Crystal  Symmetry  System  Theory  Average distance between Ga and its 14 nearest neighbours [Å]
TiCo2CuAlGa  Pmc21  (2,2) superlattice  r²SCAN  2.695